First-principles data

Task: estimate the DFT (PBEsol) result for SrTiO3 (perovskite, 4 f.u.) with Mg-for-Ti substitution (×1) and O vacancy (×1) (Pm-symmetry configuration, lowest in energy of those found, stress σ = 0) (remark: not checked against measurements).
Answer: wavenumber of the lowest-lying optic mode at the Brillouin-zone centre (19-atom cell, no LO–TO splitting) 36 cm^-1 and highest Γ-point optical phonon frequency (19-atom cell, without LO-TO splitting) 874 cm^-1

Task: estimate the r2SCAN+rVV10 result for rock salt Al0.67Sc0.33N with Lu on 8.33% of the cation sites (stress-free, one quasi-random Al28Sc16Lu4N48 cell).
Answer: cell volume normalised by the number of cation sites 19.61 Å3

Q: What does harmonic transition-state theory on r2SCAN+rVV10//rev-vdW-DF2 give for the formation of Al(N(CH3)2)F* and F* from Al(N(CH3)2)F2* on the Al3Ti(110) surface terminated by aluminum (remark: the same calculation in rev-vdW-DF2 missed its lab check on barriers)?
A: The log10 of the rate constant of the forward reaction in s⁻¹ at 200 °C is 5.6, the log10 of the rate constant of the forward reaction in s⁻¹ at 300 °C is 6.9, the log10 of the rate constant of the forward reaction in s⁻¹ at 400 °C is 7.9, the log10 of the reverse reaction rate per site in s⁻¹ at unit coverages and 300 °C is 11.3 and the log₁₀ of the surface reaction probability per collision from the gas phase at 300 °C is 0.0.

Q: What does PBEsol on HSE06 geometries give for the In(Si)–Al(Si) center in diamond cubic Si (charge -1, spin 1/2, about C3v symmetry, nucleus: Si with 4 Si at 2.34 to 2.36 Å, 6.17 Å from the atom with the most spin, mean of 3 alike) (remark: the isotropic part lacks core polarization)?
A: The Si-29 contact hyperfine constant is -13.0 MHz and the b(²⁹Si) (A∥ = a + 2b) is -3.10 MHz.

Q: What does BEEF-vdW on rev-vdW-DF2 geometries give for an ordered monolayer of the thiol C8H18S (R-SH → RS* + ½ H2, R = octyl) on pristine (100) facet of Cu (Γ = 3.94 molecules nm⁻², 1/cell) (remark: this kind of calculation missed its lab check; without the metal adatoms that real thiolates bind; such changes were mostly too negative)?
A: The work function shift relative to the uncoated surface is -1.38 eV.

Task: estimate the hybrid DFT (HSE06) result for the point defect Ga(i) in β-Ga2O3 (C2/m) (Q = +2, S = 1/2, point group ~Cs) (remark: this charge is never the stable one).
Answer: N↑ − N↓ summed over all Ga atoms 0.51 electrons and N↑ − N↓ summed over all O atoms 0.49 electrons

Task: estimate the RPBE//r2SCAN+rVV10 result for the reaction Al(py)2* + 3 F* → AlF3(py)2(g) (py = pyridine) at the added Al atom (originally bonded to 5 F) on α-AlF3(01-12) with one added AlF3 unit (1.92 nm² cell) (remark: not checked against measurements; a state may be metastable; crowded by its periodic images).
Answer: energy cost of releasing the etch product from the surface into the gas phase 0.92 eV

Task: estimate the optB88-vdW//rev-vdW-DF2 result for the reaction Al(N(CH3)2)(CH3)2* → Al(N(CH3)2)(CH3)* + CH3* on Mo(111) (remark: this method puts whole depositions too far uphill).
Answer: reaction energy for separately adsorbed reactants and products 0.06 eV